Calculated properties

Pd (110)/ML MoSe2
functional: r2SCAN+rVV10 with HSE06 band edges
remark: this method failed a lab check: a barrier's change between two contacts, against spectra
n-type Schottky barrier height: 0.963 eV
p-type Schottky barrier height: 0.842 eV

Fm-3m Ca(110) on Aem2 Bi2TeO5(100), fit 2
functional: r2SCAN+rVV10 with HSE06 band edges
remark: this method failed a lab check: a barrier's change between two metals on one substrate
n-type Schottky barrier height: 0.130 eV
p-type Schottky barrier height: 2.96 eV

Ag (100) on top of As2S3 (010)
functional: r2SCAN+rVV10 with HSE06 band edges
remark: this method failed a lab check: a barrier's change between two metals on one substrate
n-type Schottky barrier height: 1.07 eV
p-type Schottky barrier height: 1.63 eV

V/AlAs (110) interface
functional: r2SCAN with HSE06 band edges
remark: this method failed a lab check: a barrier's change between two contacts on one III–V crystal; this method failed a lab check: a barrier's change between two nitrides or other such compounds on Si or Ge
n-type Schottky barrier height: 0.517 eV
p-type Schottky barrier height: 1.48 eV

Ti3B4 (001) on top of Na2Te (110), coincidence cell 2
functional: r2SCAN+rVV10 with HSE06 band edges
remark: this method failed a lab check: a barrier's change between two metals on one substrate
n-type Schottky barrier height: 0.0999 eV
p-type Schottky barrier height: 2.62 eV

Yb/InGaP2 (110) interface
functional: r2SCAN with HSE06 band edges
remark: this method failed a lab check: a barrier's change between two contacts on one III–V crystal; this method failed a lab check: a barrier's change between two nitrides or other such compounds on Si or Ge
n-type Schottky barrier height: 0.604 eV
p-type Schottky barrier height: 1.13 eV

NiMnSb (100) on top of InN (11-20), coincidence cell 3
functional: r2SCAN+rVV10 with HSE06 band edges
remark: this method failed a lab check: a barrier's change between two metals on one substrate
n-type Schottky barrier height: -0.563 eV
p-type Schottky barrier height: 1.25 eV

HfSi (210) on top of 4H SiC (11-20)
functional: r2SCAN+rVV10 with HSE06 band edges
remark: this method failed a lab check: a barrier's change between two metals on one substrate
n-type Schottky barrier height: 1.13 eV
p-type Schottky barrier height: 2.01 eV

Cu (100)/ML WS2
functional: r2SCAN+rVV10 with HSE06 band edges
remark: this method failed a lab check: a barrier's change between two contacts, against spectra
n-type Schottky barrier height: 0.623 eV
p-type Schottky barrier height: 1.44 eV

ZrSiSe (001) on top of Bi4Ge3O12 (100), coincidence cell 2
functional: r2SCAN+rVV10 with HSE06 band edges
remark: this method failed a lab check: a barrier's change between two metals on one substrate
n-type Schottky barrier height: 1.94 eV
p-type Schottky barrier height: 2.64 eV

Ta (110) on top of Bi12SiO20 (110), coincidence cell 2
functional: r2SCAN+rVV10 with HSE06 band edges
remark: this method failed a lab check: a barrier's change between two metals on one substrate
n-type Schottky barrier height: 1.67 eV
p-type Schottky barrier height: 1.70 eV

WN (10-10) on top of orthorhombic SrZrO3 (010)
functional: r2SCAN+rVV10 with HSE06 band edges
remark: this method failed a lab check: a barrier's change between two metals on one substrate
n-type Schottky barrier height: 2.08 eV
p-type Schottky barrier height: 3.23 eV

amorphous TiO2/GaN insulator-semiconductor interface
functional: r2SCAN with hybrid band edges
remark: a learned potential made the glass; this method failed a lab check: barrier for electrons
conduction-band offset ΔE_c (barrier for electrons): 0.583 eV
experiment: the interface of GaN with TiO2: conduction band offset = 0.34 eV (GaN's edge is the higher, oxidised Ti film, XPS)

TiAlN2 (001) [rock salt (100)] on top of MgGeP2 (001)
functional: r2SCAN+rVV10 with HSE06 band edges
remark: this method failed a lab check: a barrier's change between two metals on one substrate
n-type Schottky barrier height: 1.38 eV
p-type Schottky barrier height: 0.705 eV

In (101) on top of Al4C3 (0001)
functional: r2SCAN+rVV10 with HSE06 band edges
remark: this method failed a lab check: a barrier's change between two metals on one substrate
n-type Schottky barrier height: 0.490 eV
p-type Schottky barrier height: 1.65 eV

monolayer PdS2 on Pt(111)
functional: r2SCAN+rVV10 with HSE06 band edges
remark: the sheet didn't stay whole; this method failed a lab check: a barrier's change between two contacts, against spectra
n-type Schottky barrier height: 0.825 eV
p-type Schottky barrier height: 1.41 eV

Li (110) on Hf-terminated SrHfO3 (101) (orthorhombic perovskite structure)
functional: r2SCAN+rVV10 with HSE06 band edges
n-type Schottky barrier height: 1.02 eV

V5Si3 (110) on top of CaO (100), coincidence cell 2
functional: r2SCAN+rVV10 with HSE06 band edges
remark: this method failed a lab check: a barrier's change between two metals on one substrate
n-type Schottky barrier height: 1.20 eV
p-type Schottky barrier height: 4.11 eV

Y3Ge5/In2AsP (001) interface
functional: r2SCAN with HSE06 band edges
remark: this method failed a lab check: a barrier's change between two contacts on one III–V crystal; this method failed a lab check: a barrier's change between two nitrides or other such compounds on Si or Ge
n-type Schottky barrier height: 0.119 eV
p-type Schottky barrier height: 0.631 eV

Mo3Ga (110) on top of AlF3 (11-20), coincidence cell 3
functional: r2SCAN+rVV10 with HSE06 band edges
remark: this method failed a lab check: a barrier's change between two metals on one substrate
n-type Schottky barrier height: 2.08 eV
p-type Schottky barrier height: 8.66 eV

In/Ge (100) interface
functional: r2SCAN with HSE06 band edges
n-type Schottky barrier height: 0.749 eV
p-type Schottky barrier height: -0.0968 eV
experiment: In on Ge: Schottky barrier for electrons = 0.64 eV (300 K)

Ca on CdSe(000-1)
functional: r2SCAN with HSE06 band edges
remark: this method failed a lab check: a barrier's change between two contacts on one III–V crystal; this method failed a lab check: a barrier's change between two nitrides or other such compounds on Si or Ge
n-type Schottky barrier height: 0.196 eV
p-type Schottky barrier height: 1.22 eV

Rh (100)/ML HfSe2
functional: r2SCAN+rVV10 with HSE06 band edges
remark: this method failed a lab check: a barrier's change between two contacts, against spectra
n-type Schottky barrier height: 0.354 eV
p-type Schottky barrier height: 0.782 eV

Immm Nb3B4(001) on R-3c Cr2O3(01-12)
functional: r2SCAN+rVV10 with HSE06 band edges
remark: this method failed a lab check: a barrier's change between two metals on one substrate
n-type Schottky barrier height: 1.58 eV
p-type Schottky barrier height: 2.97 eV

SrSn (010) on top of SrSb2O6 (10-11)
functional: r2SCAN+rVV10 with HSE06 band edges
remark: this method failed a lab check: a barrier's change between two metals on one substrate
n-type Schottky barrier height: 0.803 eV
p-type Schottky barrier height: 4.05 eV

Lu (0001) on top of Ac2O3 (0001)
functional: r2SCAN+rVV10 with HSE06 band edges
remark: this method failed a lab check: a barrier's change between two metals on one substrate
n-type Schottky barrier height: 0.359 eV
p-type Schottky barrier height: 4.52 eV

PtSi (101) on top of Ga2Se3 (010)
functional: r2SCAN+rVV10 with HSE06 band edges
remark: this method failed a lab check: a barrier's change between two metals on one substrate
n-type Schottky barrier height: 1.10 eV
p-type Schottky barrier height: 0.954 eV

cubic TaN (100) on top of ScPtSb (110), coincidence cell 2
functional: r2SCAN+rVV10 with HSE06 band edges
remark: this method failed a lab check: a barrier's change between two metals on one substrate
n-type Schottky barrier height: 1.05 eV
p-type Schottky barrier height: -0.275 eV

PtGe (001) on top of WO3 (001)
functional: r2SCAN+rVV10 with HSE06 band edges
remark: this method failed a lab check: a barrier's change between two metals on one substrate
n-type Schottky barrier height: -0.514 eV
p-type Schottky barrier height: 2.18 eV

amorphous Al0.9Hf0.1O1.13N0.28/GaN insulator-semiconductor interface
functional: r2SCAN with hybrid band edges
remark: a learned potential made the glass; this method failed a lab check: barrier for electrons
conduction-band offset ΔE_c (barrier for electrons): 1.95 eV

Co(0001) on HfO2(100) (polar orthorhombic hafnia structure)
functional: r2SCAN+rVV10 with HSE06 band edges
n-type Schottky barrier height: 2.05 eV

P63/mmc Ti2AlN(10-10) on Pnma GeS(100)
functional: r2SCAN+rVV10 with HSE06 band edges
remark: this method failed a lab check: a barrier's change between two metals on one substrate
n-type Schottky barrier height: 0.466 eV
p-type Schottky barrier height: 1.22 eV